We ran HSE06 on InPrRa2Te5 (Cmc21, No. 36) (carriers: both) (remark: without spin-orbit coupling) and found that its hole Fermi surface complexity factor (HSE06) is 1.4, its assured valence-band Fermi surface complexity factor N_v*K* from HSE06 is 1.4 and its smallest HSE06-calculated vertical energy distance from the hole band to the next band near the VB edge is 0.05 eV. When BeZnTe2 (P-4m2, No. 115) is calculated with HSE06, the hole Fermi surface complexity factor (HSE06) is 0.8, the HSE06 hole effective mass along the lightest direction is 0.38 m_e, the largest principal hole effective mass (HSE06) is 0.52 m_e, the smallest HSE06-calculated vertical energy distance from the hole band to the next band near the VB edge is 0.09 eV, the assured valence-band Fermi surface complexity factor N_v*K* from HSE06 is 0.8 and the assured DOS mass m_d* for holes from HSE06 is 0.35 m_e. When chalcopyrite ZnSiP2 (I-42d) is calculated with HSE06, the hole Fermi surface complexity factor (HSE06) is 1.1, the HSE06 hole effective mass along the lightest direction is 0.42 m_e, the largest principal hole effective mass (HSE06) is 0.50 m_e, the smallest HSE06-calculated vertical energy distance from the hole band to the next band near the VB edge is 0.07 eV, the assured valence-band Fermi surface complexity factor N_v*K* from HSE06 is 1.1 and the assured DOS mass m_d* for holes from HSE06 is 0.51 m_e. When ordered Mg0.5Cd0.5O (R-3m, No. 166) is calculated with HSE06, the hole Fermi surface complexity factor (HSE06) is 21.1, the HSE06 hole effective mass along the lightest direction is 0.72 m_e, the largest principal hole effective mass (HSE06) is 1.97 m_e, the smallest HSE06-calculated vertical energy distance from the hole band to the next band near the VB edge is 0.00 eV, the assured valence-band Fermi surface complexity factor N_v*K* from HSE06 is 5.6 and the assured DOS mass m_d* for holes from HSE06 is 5.06 m_e. When VBa2N3 (Cmce, No. 64) is calculated with HSE06, the hole Fermi surface complexity factor (HSE06) is 0.9, the HSE06 hole effective mass along the lightest direction is 1.22 m_e, the largest principal hole effective mass (HSE06) is 2.04 m_e, the smallest HSE06-calculated vertical energy distance from the hole band to the next band near the VB edge is 0.09 eV, the assured valence-band Fermi surface complexity factor N_v*K* from HSE06 is 0.9 and the assured DOS mass m_d* for holes from HSE06 is 1.56 m_e. When chalcopyrite GaAgTe2 is calculated with HSE06, the hole Fermi surface complexity factor (HSE06) is 0.9, the HSE06 hole effective mass along the lightest direction is 0.24 m_e, the largest principal hole effective mass (HSE06) is 0.50 m_e, the smallest HSE06-calculated vertical energy distance from the hole band to the next band near the VB edge is 0.12 eV, the assured valence-band Fermi surface complexity factor N_v*K* from HSE06 is 0.9 and the assured DOS mass m_d* for holes from HSE06 is 0.34 m_e. When K2SnAs2S6 (P-3) is calculated with HSE06, the hole Fermi surface complexity factor (HSE06) is 5.3, the HSE06 hole effective mass along the lightest direction is 1.67 m_e, the largest principal hole effective mass (HSE06) is 6.87 m_e, the smallest HSE06-calculated vertical energy distance from the hole band to the next band near the VB edge is 0.13 eV, the assured valence-band Fermi surface complexity factor N_v*K* from HSE06 is 5.3 and the assured DOS mass m_d* for holes from HSE06 is 6.76 m_e. When AlInS3 (P61, No. 169) is calculated with HSE06, the hole Fermi surface complexity factor (HSE06) is 4.3, the HSE06 hole effective mass along the lightest direction is 1.29 m_e, the largest principal hole effective mass (HSE06) is 5.76 m_e, the smallest HSE06-calculated vertical energy distance from the hole band to the next band near the VB edge is 0.01 eV, the assured valence-band Fermi surface complexity factor N_v*K* from HSE06 is 4.3 and the assured DOS mass m_d* for holes from HSE06 is 7.04 m_e. We ran HSE06 on AgYBaTe3 (Cmcm, No. 63) and found that its hole Fermi surface complexity factor (HSE06) is 1.0, its HSE06 hole effective mass along the lightest direction is 0.25 m_e, its largest principal hole effective mass (HSE06) is 0.78 m_e, its smallest HSE06-calculated vertical energy distance from the hole band to the next band near the VB edge is 0.13 eV, its assured valence-band Fermi surface complexity factor N_v*K* from HSE06 is 1.0 and its assured DOS mass m_d* for holes from HSE06 is 0.36 m_e. We ran HSE06 on Zn8Tm2Ba2O13 (Cm, No. 8) (remark: without spin-orbit coupling) and found that its hole Fermi surface complexity factor (HSE06) is 1.2, its HSE06 hole effective mass along the lightest direction is 1.08 m_e, its largest principal hole effective mass (HSE06) is 21.44 m_e, its smallest HSE06-calculated vertical energy distance from the hole band to the next band near the VB edge is 0.08 eV, its assured valence-band Fermi surface complexity factor N_v*K* from HSE06 is 1.2 and its assured DOS mass m_d* for holes from HSE06 is 2.30 m_e. We ran HSE06 on Ti4BaO9 (Pmmn, No. 59) and found that its hole Fermi surface complexity factor (HSE06) is 1.9, its HSE06 hole effective mass along the lightest direction is 2.87 m_e, its largest principal hole effective mass (HSE06) is 25.61 m_e, its smallest HSE06-calculated vertical energy distance from the hole band to the next band near the VB edge is 0.00 eV, its assured valence-band Fermi surface complexity factor N_v*K* from HSE06 is 1.5 and its assured DOS mass m_d* for holes from HSE06 is 5.80 m_e. When RuSeS (P213, No. 198) is calculated with HSE06, the hole Fermi surface complexity factor (HSE06) is 3.6, the HSE06 hole effective mass along the lightest direction is 2.27 m_e, the largest principal hole effective mass (HSE06) is 2.27 m_e, the smallest HSE06-calculated vertical energy distance from the hole band to the next band near the VB edge is 0.03 eV, the assured valence-band Fermi surface complexity factor N_v*K* from HSE06 is 2.9 and the assured DOS mass m_d* for holes from HSE06 is 4.22 m_e. When SnBeAsP (Cc, No. 9) is calculated with HSE06, the hole Fermi surface complexity factor (HSE06) is 1.2, the HSE06 hole effective mass along the lightest direction is 0.15 m_e, the largest principal hole effective mass (HSE06) is 0.80 m_e, the smallest HSE06-calculated vertical energy distance from the hole band to the next band near the VB edge is 0.09 eV, the assured valence-band Fermi surface complexity factor N_v*K* from HSE06 is 1.2 and the assured DOS mass m_d* for holes from HSE06 is 0.34 m_e. When InCdAgSe3 (Cm, No. 8) is calculated with HSE06, the hole Fermi surface complexity factor (HSE06) is 3.4, the HSE06 hole effective mass along the lightest direction is 0.21 m_e, the largest principal hole effective mass (HSE06) is 43.49 m_e, the smallest HSE06-calculated vertical energy distance from the hole band to the next band near the VB edge is 0.26 eV, the assured valence-band Fermi surface complexity factor N_v*K* from HSE06 is 2.9 and the assured DOS mass m_d* for holes from HSE06 is 0.95 m_e. When ZnAlON (Pmc21) is calculated with HSE06, the hole Fermi surface complexity factor (HSE06) is 1.8, the HSE06 hole effective mass along the lightest direction is 0.85 m_e, the largest principal hole effective mass (HSE06) is 1.49 m_e, the smallest HSE06-calculated vertical energy distance from the hole band to the next band near the VB edge is 0.21 eV, the assured valence-band Fermi surface complexity factor N_v*K* from HSE06 is 1.0 and the assured DOS mass m_d* for holes from HSE06 is 1.04 m_e. We ran HSE06 on K2SnP2S6 (P-3) and found that its hole Fermi surface complexity factor (HSE06) is 2.4, its HSE06 hole effective mass along the lightest direction is 1.23 m_e, its largest principal hole effective mass (HSE06) is 21.63 m_e, its smallest HSE06-calculated vertical energy distance from the hole band to the next band near the VB edge is 0.25 eV, its assured valence-band Fermi surface complexity factor N_v*K* from HSE06 is 2.2 and its assured DOS mass m_d* for holes from HSE06 is 2.64 m_e. When Sn4TiO10 (P-1, No. 2) is calculated with HSE06, the hole Fermi surface complexity factor (HSE06) is 0.9, the HSE06 hole effective mass along the lightest direction is 1.50 m_e, the largest principal hole effective mass (HSE06) is 2.19 m_e, the smallest HSE06-calculated vertical energy distance from the hole band to the next band near the VB edge is 0.06 eV, the assured valence-band Fermi surface complexity factor N_v*K* from HSE06 is 0.9 and the assured DOS mass m_d* for holes from HSE06 is 1.60 m_e. When Ga2Cu2SeS3 (C2, No. 5) is calculated with HSE06, the hole Fermi surface complexity factor (HSE06) is 1.2, the HSE06 hole effective mass along the lightest direction is 0.43 m_e, the largest principal hole effective mass (HSE06) is 1.33 m_e, the smallest HSE06-calculated vertical energy distance from the hole band to the next band near the VB edge is 0.06 eV, the assured valence-band Fermi surface complexity factor N_v*K* from HSE06 is 1.2 and the assured DOS mass m_d* for holes from HSE06 is 0.77 m_e.